{"formula": "Nb₃TiO₆", "sg": "R3̄", "case": "ion: Li, by: interstitial, directions: 1", "xc": "a learned potential (on structures that it relaxed and DFT didn't)", "MLIP migration barrier of interstitial Li along the lowest-energy path [eV]": 0.74}